compound & case & functional & remark & mean CN_eff(La) & avg. bond length (La) [angstrom] & average Bader effective charge of La [e] & average change in bond vectors far from the dopants [angstrom] \\
\hline
unsupported (0001) slab of corundum-type α-Al$_{2}$O$_{3}$ (space group R$\bar{3}$c) containing 7 cation layers & La-doped, 1 La for Al per 78 Å² cell, dopants in the topmost cation plane, bare, 2 × 2 lateral supercell, indexing cell 4.8 × 4.8 × 13.0 Å & r2SCAN+rVV10 & not checked against measurements & 3.0 & 2.134 & 2.07 & 0.00 \\